1. Ni-site Re in amorphous Ni₅₀Ta₅₀, avg. over sites: RPBE on r2SCAN geometries (remark: the same calculation in r2SCAN missed its lab check; a learned potential made the glass; only 2 sites gave a value; sites were chosen for an easy hop of the host's atom) Q − Q_self for the vacancy hop, with Ni as the self-diffusing atom (barrier difference less binding) -0.24 eV
2. non-crystalline In–Ga–Zn oxide with [In]:[Ga]:[Zn] = 3:1:2, O atom (bonded to 3 In and 1 Zn; 3.70 Å from the defect) at an O vacancy (charge +2; the missing O was bonded to 2 In, 1 Ga and 1 Zn; nearest metals In at 2.0 Å, Ga at 2.1 Å, In at 2.6 Å, Zn at 2.8 Å and Zn at 3.2 Å): r2SCAN (remark: not checked against measurements; a learned potential made the glass; includes a lasting rearrangement of the glass; without the cell's charged background, about 0.2 eV higher per unit of positive charge; with the core hole its sign may differ) initial-state O 1s core-level shift (CLS) from the mean O binding energy in the defect-free film 0.16 eV, O 1s binding energy shift in the initial-state approximation, relative to the same atom without the defect 0.32 eV
3. heavily doped β-Ga₂O₃ (C2/m) in which Ti occupies 1.67% of the Ga positions (N_Ti = 6.3×10²⁰ cm⁻³), periodic supercell, dopant charge state q = 0, site next to 6 O, undoped r2SCAN cell parameters, SOC not included: TASK on r2SCAN geometries (remark: not checked against measurements) impurity potential seen by electrons 0.92 eV from EC at a crystal momentum transfer of 0.56 Å⁻¹ (rms matrix element × V_cell) 45 eV Å³
4. P63mc AlN containing 1.3×10²¹ cm⁻³ of Te_N substitutional defects (2.78% of N sites), neutral dopants repeated periodically, r2SCAN lattice constants of the undoped host, site symmetry m (Cs), SOC neglected: r2SCAN (remark: not checked against measurements) majority-spin energy shift due to doping of the lowest-lying state of the split conduction band bottom -1.348 eV, majority-spin spectral weight of the lowest CBM sublevel 16 %, shift ΔE of the second-lowest CBM-derived majority-spin level upon doping 0.011 eV, spectral weight of the second-lowest level into which the conduction band edge splits, majority spin 65 %
5. galena (PbS) (space group Fm-3m), K_Pb center, each chemical potential set to the energy per atom of the pure element: HSE06 (remark: not checked against measurements) midgap formation energy -1.30 eV, ground-state defect charge for EF − EV = Eg/2 -1 e, formation energy (charge -1, Fermi level at VBM) -0.90 eV
6. amorphous Ga-Zn oxide (Ga:Zn = 1:2), O atom (neighbours Ga at 1.86 Å (which has 5 O), Zn at 1.96 Å (4 O), Zn at 2.00 Å (3 O); 3.05 Å from the defect) at interstitial H (charge -1; as H on metal; nearest metals Zn at 1.7 Å, Zn at 1.8 Å, Zn at 2.7 Å, Zn at 3.0 Å and Zn at 3.3 Å): r2SCAN ΔSCF (remark: not checked against measurements; a learned potential made the glass; usually not the lowest form at this charge; includes a lasting rearrangement of the glass; without the cell's charged background, about 0.2 eV higher per unit of positive charge) O 1s core-level binding energy shift relative to the O average in the defect-free film -0.58 eV
7. seventh transition state in the aqueous cleavage of the Si-N bond of Si(NH2)2(OH)-NHSiH3 (a cluster model of silicon nitride) by HF, 6 further explicit waters, etchant at 1 mol/L, associative path; at this point: Si-N breaks: B3LYP-D4/C-PCM distance between the central Si and the leaving N 2.576 Å, imaginary frequency magnitude 101 cm^-1
8. gaseous AlMe3(AsH3), name: (arsine)trimethylaluminium: binary-encounter-Bethe (BEB) theory on G0W0 levels//ωB97X-D3(BJ) (remark: not checked against measurements) Maxwellian electron-impact ionization rate coefficient at Te = 2 eV 5.7e-16 m³/s, Maxwellian electron-impact ionization rate coefficient at Te = 3 eV 4.6e-15 m³/s, Maxwellian electron-impact ionization rate coefficient at Te = 5 eV 2.9e-14 m³/s, Maxwellian electron-impact ionization rate coefficient at Te = 10 eV 1.5e-13 m³/s
9. a-In-Mg-O (In:Mg = 5:1) containing an H_i defect, structure 3, 145 atoms per cell, EF = EC, μ = ½E(H₂): DD-PBE0 (remark: a learned potential made the glass; not checked against measurements; includes a lasting rearrangement of the glass) ΔEf of OH adjacent to two trapped electrons at its lowest-energy site (q = -1) 0.35 eV
10. hexagonal La₂O₃ (space group P-3m1), Hf_La center, M_tot = 1 μ_B at q = 0, M_tot = 0 μ_B at q = -1, metastable state at q = 0: r2SCAN (remark: one charge is never the lowest (negative U); such values missed their lab check) relaxation energy in charge state 0, from the equilibrium geometry of charge state -1 0.68 eV, dimensionless Huang–Rhys coupling constant S for the defect relaxing in charge state 0 from its charge -1 geometry 20, effective phonon energy at charge 0, 0/-1 configuration coordinate 24 meV, effective phonon energy at charge -1, 0/-1 configuration coordinate 22 meV
11. amorphous In-Ga-Zn oxide (In:Ga:Zn = 1:4:1), O atom (bonded to 2 Ga and 1 Zn; 3.07 Å from the defect) at an O vacancy (charge 0; the missing O was bonded to 3 Ga; nearest metals Ga at 2.2 Å, Ga at 2.3 Å, Ga at 2.3 Å, Zn at 2.8 Å and Ga at 3.1 Å): r2SCAN (remark: not checked against measurements; a learned potential made the glass; includes a lasting rearrangement of the glass; with the core hole its sign may differ) initial-state O 1s core-level shift (CLS) from the mean O binding energy in the defect-free film 0.19 eV, O 1s binding energy shift in the initial-state approximation, relative to the same atom without the defect -0.11 eV
12. aq. H₂O₂ oxidation of Ga(OH)₂(H₂O)-AsH₂ (Ga-As bond, GaAs cluster model), cluster-continuum, 1 added explicit waters, etchant at 1 M, stepwise oxidative path: ωB97M-V/C-PCM//B3LYP-D4 (remark: this method missed its lab check; probably too high, as this functional overestimates saddles with a long O-O bond; includes the metal's uptake of water; the metal may hold too few waters) relative Gibbs free energy G_rel of TS3 versus separated reactants, As-O formation, Ga-As and O-O bond breaking and H transfer, 25 °C 114.2 kJ mol⁻¹
13. HfO₂/SiO₂ gate stack on Si₀.₇₅Ge₀.₂₅(001) biaxially strained to Si, Si dangling bond (backed by two Ge and one Si) with added Cl (charge 0; 0.1 Å into the Si0.75Ge0.25 from the Si0.75Ge0.25/SiO2 interface at the channel's lower face; nearest its centre are Cl at 1.0 Å, Si at 1.0 Å and Ge at 2.7 Å) in a stack: PBEsol on HSE06 geometries (remark: atoms' shifts narrowly missed their lab check; one small model of the interface; the alloy is an ordered stand-in) defect-induced initial-state ΔEB(Si 2p) for one atom at a distance of 4.5 Å from the defect center -0.02 eV, defect-induced initial-state ΔEB(Si 2p) for one atom at a distance of 4.6 Å from the defect center 0.09 eV, defect-induced initial-state ΔEB(O 1s) for one atom at a distance of 4.6 Å from the defect center 0.00 eV
14. Zn₃MgSe₄ (space group P-43m), Cu_Zn center, ordered alloy: G₀W₀@r2SCAN + r2SCAN relaxation energies (remark: less sure for a partly filled d or f shell; the host's gap may be too narrow; not converged with the cell's size; not checked against measurements) (0/−) thermodynamic transition level above the valence band edge 1.28 eV
15. ordinary-density a-SiO₂ constructed with a bond-switching algorithm, reaction Si-O + HBr → Si-Br + H-O of one molecule with one Si-O bond, representative scissile bond of 1.6 Å, attacked Si center 4-fold coordinated by O, departing O 2-fold by Si with a bond angle of 147°: PBE0-D3(BJ) on r2SCAN+rVV10 geometries (remark: the glass is a bond-switching model) calculated band gap at Γ of the host cell before the molecule is added 8.31 eV, calculated Γ–Γ gap of the periodic cell at the reactant-complex geometry 6.89 eV
16. non-crystalline In–Ga–Zn oxide with [In]:[Ga]:[Zn] = 10:1:1, O atom (bonded to 2 In and 1 Ga at 1.90 to 2.17 Å), undefected host, quenched structure no. 7: LAK on r2SCAN geometries (remark: such values missed their lab check; a learned potential made the glass) nuclear quadrupole coupling constant C_Q of ¹⁷O 4.61 MHz
17. gaseous RuOF2, name: difluorooxoruthenium: binary-encounter-Bethe (BEB) theory on G0W0 levels//ωB97X-D3(BJ) (remark: not checked against measurements) total electron-impact ionization cross section Q_ion(12 eV) 0.169 Å², total electron-impact ionization cross section Q_ion(15 eV) 0.594 Å², total electron-impact ionization cross section Q_ion(20 eV) 2.15 Å², total electron-impact ionization cross section Q_ion(30 eV) 4.75 Å², total electron-impact ionization cross section Q_ion(50 eV) 7.34 Å², total electron-impact ionization cross section Q_ion(70 eV) 8.34 Å²
18. interstitial H in the near-interface region of a pseudomorphic Al₀.₂₅Ga₀.₇₅As/GaAs(001) heterostructure, 2.8 Å into the Al0.25Ga0.75As from interface 1, bonded to 1 As + 1 Ga at charge +1, bonded to 1 Al at charge -1: HSE06 (remark: one site in one model; its depth differs with its charge; this method missed its lab check; includes rebonding) ΔQ (+1/-1) 8.6 amu^½ Å
19. monoclinic ZrO₂, Pb_Zr center, charge -1, spin 1/2, about C1 symmetry, nucleus: Pb with 7 O at 2.17 to 2.48 Å, part of the defect and with the most spin: DD-PBE0 on HSE06 geometries (remark: this charge is never the stable one) integrated spin magnetization in the atom's Voronoi volume 0.331 electrons
20. amorphous indium zinc oxide with an atomic In:Zn ratio of 5:1, O atom (bonded to 1 In and 3 Zn; 2.91 Å from the defect) at two interstitial H from a split H2 (charge 0; as one H on metal and a hydroxyl; the metals nearest to either H are In at 1.8 Å, Zn at 2.3 Å, In at 2.6 Å, In at 2.8 Å and In at 3.2 Å): HSE06 on r2SCAN geometries (remark: such values missed their lab check; a learned potential made the glass; the sign means little, as η is near 1) nuclear quadrupole coupling constant C_Q of ¹⁷O -1.69 MHz
21. BAs (space group F-43m), germanium on the boron sublattice at the B-core 30° Shockley partial dislocation, Burgers vector 1/6⟨112⟩, line along ⟨110⟩, glide plane (111), core structure: glide set, with its core atoms paired along the line, one defect per 13.5 Å of line: r2SCAN nearest-neighbour distance of Ge in the bulk, charge state +1 2.32 Å, Löwdin partial charge of Ge in the bulk for the +1 charge state 0.14 e
22. gas-phase dissociative ionization e⁻ + GeH3(SMe) → GeH3 + SMe⁺ (rearranged) + 2 e⁻: r2SCAN-D4//ωB97X-D3(BJ) (remark: not checked against measurements) 0 K thermochemical threshold energy 11.00 eV
23. amorphous indium gallium oxide with an atomic In:Ga ratio of 1:1, Ga atom (bonded to 4 O; 2.38 Å from the defect) at interstitial H (charge +1; as a hydroxyl; nearest metals Ga at 2.4 Å, Ga at 2.4 Å, In at 2.8 Å, In at 2.9 Å and Ga at 3.0 Å): HSE06 on r2SCAN geometries (remark: such values missed their lab check; a learned potential made the glass; includes a lasting rearrangement of the glass) gallium-71 quadrupolar coupling C_Q 23.1 MHz
24. Mo3Si (space group Pm-3n), free-standing 0.43 nm diameter [110] nanowire, 7 atoms per repeat, as Mo5Si2: RPBE on rescaled r2SCAN geometries (remark: not checked against measurements) E − E_bulk per atom (0 K, μ of excess atoms set to that of diamond-cubic Si) 2.138 eV atom⁻¹, 0 K surface excess energy per nominal area with a diamond-cubic silicon reservoir for off-stoichiometric atoms 2.51 J/m²